[ωB97M-V//ωB97X-D3(BJ)] the gas-phase dissociation C4H2⁻ → CHCCC⁻ + H, parent molecule: butadiyne (remark: not checked against measurements; the ion is at best metastable): dissociation energy at 0 K = 1.72 eV
[optB88-vdW//r2SCAN+rVV10] amorphous SiO2 with 4.1×10¹⁴ OH/cm², reaction O-H* + Hf(MeCp)2Me(OMe) → O-Hf(MeCp)2(OMe)* + CH4 (Hf(MeCp)2Me(OMe) = methoxo(methyl)bis(methylcyclopentadienyl)hafnium) at a full inhibitor layer of (dimethylamino)trimethylsilane (bound by SiMe3(NMe2) + H* → SiC3H9* + C2H7N; 2.8 per nm²), less one molecule per cell,, A = 1.45 nm² per cell (remark: not checked against measurements; one patch of a glass that a learned potential made; the slab has a lower form): saddle-point energy relative to the isolated reactants = 0.18 eV, activation barrier from the adsorbed state = 1.44 eV, change in transition-state energy due to the inhibitor (inhibited − uninhibited, most favorable site on each) = 1.24 eV, energy of the adsorbed products relative to the separated reactants = -2.08 eV, reaction energy from the separated reactants to the separated products = -1.89 eV
[r²SCAN] 6.25 cat.% La-doped ZrO2 in the m-phase (P21/c) with 1.56% of its O sites vacant for charge balance and the dopants progressively filling adjoining cation layers perpendicular to the b direction of the ferroelectric cell, no external stress, supercell composition Zr30La2O63 (remark: not checked against measurements): E − E_Pca2_1 = -27.5 meV per formula unit
[HSE06 ΔSCF] Si4O5N2 layer on the (001) surface of silicon, N atom (bonded to 1 H at 1.03 Å and 3 Si at 1.78 to 1.84 Å; bonded to the added H; 4.0 Å into the amorphous Si4O5N2 from the interface) at interstitial H (charge +1; 4.9 Å into the amorphous Si4O5N2 from the interface) in a stack (remark: atoms' shifts narrowly missed their lab check; one small model of the interface): N 1s core-level shift relative to the same atom in the defect-free structure = 3.27 eV